Computed values

r2SCAN+U run on triclinic MoO(SO4) (space group P-1, no. 2), (01-1) surface plane, top layer S, then O finished: moment within spheres of topmost atoms (Mo) = 0.49 μB
r²SCAN run on cubic CeN(111) (space group Fm-3m, no. 225), top layer a half layer of Ce, then N finished: moment within spheres of topmost atoms (Ce) = 0.76 μB
r²SCAN run on CaFe2P2 (space group I4/mmm), (101) surface, ending in P over Fe finished: moment within spheres of topmost atoms (Fe) = 2.54 μB
r²SCAN run on cubic UPt4Au(100) (space group F-43m, no. 216), top layer a half layer of Au, then 2 Pt finished: moment within spheres of topmost atoms (U) = 1.96 μB
r2SCAN+rVV10 run on monoclinic Gd3CI3(100) (space group P21/m, no. 11), top layer 2 I, then Gd finished: moment within spheres of topmost atoms (Gd) = 7.02 μB
r²SCAN run on BaMn3(PO4)3 (space group Imma), (110) surface, ending in half a plane of Mn over O finished: moment within spheres of topmost atoms (Mn) = 3.88 μB
r²SCAN run on Sr6Cr2RuO12 (space group C2/m), (001) surface, ending in 3 O over 3 Sr finished: moment within spheres of topmost atoms (Cr) = 1.88 μB, moment within spheres of topmost atoms (Ru) = 1.36 μB
r²SCAN run on TiMnSi2 (space group Pbam), (010) surface, ending in half a plane of Mn over 2 Ti finished: moment within spheres of topmost atoms (Mn) = 3.69 μB
r2SCAN+U run on monoclinic Y2NiAlO6(010) (space group P21/c, no. 14), top layer O, then O and Y finished: moment within spheres of topmost atoms (Ni) = 0.99 μB
r2SCAN+U run on Y2Mn2O7 (space group Fd-3m), (211) surface, ending in half a plane of YMn over 2 O finished: moment within spheres of topmost atoms (Mn) = 2.44 μB
r2SCAN+U run on AgMnPO4 (space group P-1), (011) surface, ending in 2 O over 2 O and Ag2MnP2 finished: moment within spheres of topmost atoms (Mn) = 4.18 μB
r²SCAN run on monoclinic Co8Pt3(010) (space group C2/m, no. 12), top layer Co8Pt3, then Co8Pt3 finished: moment within spheres of topmost atoms (Co) = 2.13 μB, moment within spheres of topmost atoms (Pt) = 0.38 μB